The band of the skeletal bend at C bonded to three C and N (mixed with the rock of CH3 bonded to C; the highest in wavenumber of 3 such; one mode per cell) at the reacting site before the step O-SiH2(NHtBu)* + H2O → O-SiH2(OH)* + tBuNH2 (earlier: SiH2(NHtBu)2 binds at O-H and loses NHtBu as tBuNH2) on amorphous InGaZnO4 with 6.9 OH/nm² (1.2 nm² supercell) was studied in r²SCAN+rVV10 (remark: such values missed their lab check in r2SCAN+rVV10; one small patch, and a learned potential made the glass), where its wave number (harmonic) equals 462 cm⁻¹ and its harmonic vibrational frequency upon H-to-D isotopic substitution equals 390 cm⁻¹.

Be_Ge in diamond-cubic Ge (at the measured lattice, charge -2, Td symmetry, local vibrational mode: the only one, 3-fold degenerate) was studied in PBEsol, where its harmonic vibrational frequency (64-site supercell, single k-point) equals 550 cm⁻¹.

Within rev-vdW-DF2, the band of the Si-O stretch of OH bonded to Hf and Si (one mode per cell) at the reacting site after the step O-Hf(OMe)3* + H2S → O-Hf(OMe)2(SH)* + MeOH (earlier: Hf(OMe)4 monomer binds at O-H and loses OMe as MeOH) on hydroxylated (101) face of α-cristobalite SiO2 with 4.9 OH nm⁻² present as single silanols (1.6 nm² supercell) (remark: such values missed their lab check in r2SCAN+rVV10; the product may have lower forms; less sure, as it couples to atoms that were held) is found to have a wave number (harmonic) of 806 cm⁻¹.

Within r²SCAN+rVV10, the band of the torsion of BH2 bonded to Si (one mode per cell) at the reacting site after the step BH3(g) → BH2* + H* (at the two atoms of one dimer (bare Si and bare Si)) on clean (001) surface of Si0.5Ge0.5, 2×1-reconstructed (2.5 nm² supercell) (remark: the product may have lower forms) is found to have a wave number (harmonic) of 482 cm⁻¹ and a harmonic vibrational frequency upon H-to-D isotopic substitution of 368 cm⁻¹.

The band of the O-H stretch of OH bonded to two Al (the lower in wavenumber of 2 such; one mode per cell) on amorphous Al2O3 with 7.2 OH/nm² (1.1 nm² supercell) was studied in r²SCAN+rVV10 (remark: such values missed their lab check in r2SCAN+rVV10; one small patch, and a learned potential made the glass), where its wave number (harmonic) equals 3735 cm⁻¹, its Morse-corrected vibrational frequency equals 3547 cm⁻¹ and its harmonic vibrational frequency upon H-to-D isotopic substitution equals 2717 cm⁻¹.

Within RPBE at r²SCAN's lattice, Mg on Ga's site next to interstitial Be in wurtzite GaN [P63mc] (charge +1, Cs symmetry, local vibrational mode: the 2nd highest of 8) is found to have a wave number within the harmonic approximation of 810 cm⁻¹.

The band of the umbrella of CH3 bonded to Mo and Si (mixed with the antisymmetric deformation of CH3 bonded to Mo and Si; 3 modes per cell) at the reacting site after the step SiHMe3 → SiMe3* + H* on bare Mo(110) (1.1 nm² cell) was studied in PBEsol (remark: such values missed their lab check in r2SCAN+rVV10; the product may have lower forms), where its harmonic freq. (intensity-weighted avg.) equals 1269 cm⁻¹.

Within HSE06 at r²SCAN's lattice, a N_i-As_Si pair in 4H-SiC [No. 186] (4H polytype, charge +1, C1 symmetry, local vibrational mode: the 2nd highest of 4) is found to have a wave number within the harmonic approximation of 1020 cm⁻¹.

Within PBEsol, the band of the Mo-O stretch of O bonded to Mo and two Zr (one mode per cell) at the reacting site after the step MoO2Cl2 → MoO2Cl* + Cl* on pristine m-ZrO2(-111) surface (1.3 nm² supercell) (remark: such values missed their lab check in r2SCAN+rVV10; the product may have lower forms) is found to have a wave number (harmonic) of 712 cm⁻¹.

Within PBEsol, the band of the antisymmetric Hf-O stretch of OH bonded to two Hf (3 modes per cell) at the reacting site after the step O-H* + HfCl4 → O-HfCl3* + HCl on hydroxylated m-HfO2(001) with 7.6 bridging OH/nm² (1.1 nm² supercell) (remark: such values missed their lab check in r2SCAN+rVV10; the product may have lower forms; less sure, as it couples to atoms that were held) is found to have a harmonic freq. (intensity-weighted avg.) of 541 cm⁻¹.

The band of the skeletal bend at CH bonded to two C and Ru (mixed with the bend of CH bonded to two C and Ru; skeletal bend at Ru bonded to two C and 9 Ru; the higher in wavenumber of 2 such; one mode per cell) at the reacting site after the step C5H5* → C5H4* + H* (earlier: Cp is adsorbed alone) on clean (0001) surface of ruthenium (1.0 nm² supercell) was studied in rev-vdW-DF2 (remark: such values missed their lab check in r2SCAN+rVV10; the product may have lower forms), where its wave number (harmonic) equals 761 cm⁻¹.

A Li_Mg-B_Mg pair in rocksalt MgO (charge 0, Cs symmetry, local vibrational mode: the highest of 4) was studied in HSE06 at r²SCAN's lattice (remark: its lab check passed, but had no case like this), where its wave number within the harmonic approximation equals 1231 cm⁻¹.

The band of the rock of CH3 bonded to Ge (2 modes per cell) at the reacting site before the step CH3* + H* → CH4(g) (at two bonded surface atoms (Ge-CH3 and Ge-H)) on otherwise H-terminated Si(110) (1.3 nm² supercell) was studied in PBEsol, where its harmonic freq. (intensity-weighted avg.) equals 758 cm⁻¹.

The band of the bend of OH bonded to two Ir (2 modes per cell) at the reacting site before the step OH* → O* + H* (earlier: OH is adsorbed alone) on clean (111) surface of iridium (1.0 nm² supercell) was studied in PBEsol (remark: such values missed their lab check in r2SCAN+rVV10), where its harmonic freq. (intensity-weighted avg.) equals 718 cm⁻¹.

The band of the umbrella of CH3 bonded to three Rh (one mode per cell) at the reacting site after the step InMe3 → InMe2* + Me* on clean (111) surface of rhodium (1.0 nm² supercell) was studied in PBEsol (remark: such values missed their lab check in r2SCAN+rVV10; the product may have lower forms), where its wave number (harmonic) equals 1149 cm⁻¹.

Within r²SCAN+rVV10, the band of the antisymmetric C-H stretch of CH3 bonded to N (the highest in wavenumber of 3 such; one mode per cell) at the reacting site after the step SiMe3(NMe2) → SiMe3* + NMe2* on bare (0001) surface of β-Si3N4 (1.5 nm² supercell) (remark: such values missed their lab check in r2SCAN+rVV10; the product may have lower forms) is found to have a wave number (harmonic) of 3136 cm⁻¹, a Morse-corrected vibrational frequency of 3001 cm⁻¹ and a harmonic vibrational frequency upon H-to-D isotopic substitution of 2319 cm⁻¹.

Within rev-vdW-DF2, the band of the symmetric N-C stretch of CH3 bonded to N (mixed with the rock of CH3 bonded to N; one mode per cell) at the reacting site after the step SiMe3(NMe2) → SiMe3* + NMe2* on clean (111) surface of aluminum (1.1 nm² supercell) (remark: such values missed their lab check in r2SCAN+rVV10; the product may have lower forms) is found to have a wave number (harmonic) of 949 cm⁻¹.

Within r²SCAN, a Si_In-Be_Ga pair in CuAu-I ordered In0.5Ga0.5As [No. 115] (In and Ga in alternate (001) planes (the real alloy is mostly random), charge 0, C1 symmetry, local vibrational mode: the 3rd highest of 6, shared by the defect's Be and Si) is found to have a wave number within the harmonic approximation of 372 cm⁻¹, a harmonic vibrational frequency (64-site supercell, single k-point) of 365 cm⁻¹ and a harmonic vibrational frequency with silicon-30 substituted for the defect's silicon-28 atom of 370 cm⁻¹.

The band of the antisymmetric N-H stretch of hydrogen-bonded NH2 bonded to Al and Hf (one mode per cell) at the reacting site after the step N-H* + N-Hf(NH2)3* → (N)2Hf(NH2)2* + NH3 (earlier: HfCl4 binds at N-H and loses Cl as HCl, then NH3 replaces the grafted group's Cl with NH2, releasing HCl (three times)) on AlN(10-10), with one NH2 on each top Al and one H on each top N (0.9 nm² cell) was studied in r²SCAN+rVV10 (remark: the product may have lower forms), where its wave number (harmonic) equals 3385 cm⁻¹ and its harmonic vibrational frequency upon H-to-D isotopic substitution equals 2497 cm⁻¹.

Within PBEsol, the band of the symmetric Mo-O stretch of O bonded to Mo and Y (one mode per cell) at the reacting site after the step O-H* + MoO2Cl2 → O-MoO2Cl* + HCl on hydroxylated bixbyite-type Y2O3(111) (3.1 bridging OH nm⁻²) (1.9 nm² supercell) (remark: such values missed their lab check in r2SCAN+rVV10; the product may have lower forms) is found to have a wave number (harmonic) of 954 cm⁻¹.

P on In's site next to interstitial H in zinc-blende InP [F-43m] (charge +1, C3v symmetry, local vibrational mode: the highest of 9 found about its light atoms, mainly a stretch of P-H) was studied in RPBE at r²SCAN's lattice (remark: further local modes may be missing), where its harmonic vibrational frequency (64-site supercell, single k-point) equals 2232 cm⁻¹.

Within r²SCAN, a C_i-Ge_C pair in C [No. 227] (charge -2, Cs symmetry, local vibrational mode: the 4th highest of 5 found about its light atoms, mostly of atoms other than the defect's C) (remark: the defect has a further local mode, which wasn't calculated) is found to have a wave number within the harmonic approximation of 1470 cm⁻¹.

The band of the bend of CH bonded to two C (the 2nd highest in wavenumber of 3 such; one mode per cell) at the reacting site after the step aniline → NHPh* + H* (aniline dissociates at a bond to H) on clean (0001) surface of cobalt (0.8 nm² supercell) was studied in rev-vdW-DF2 (remark: such values missed their lab check in r2SCAN+rVV10; the product may have lower forms), where its wave number (harmonic) equals 847 cm⁻¹.

Be on Al's site next to a vacancy of As in zinc-blende AlAs [F-43m] (charge -1, Cs symmetry, local vibrational mode: the 2nd highest of 3) was studied in PBEsol at r²SCAN's lattice, where its harmonic vibrational frequency (64-site supercell, single k-point) equals 551 cm⁻¹.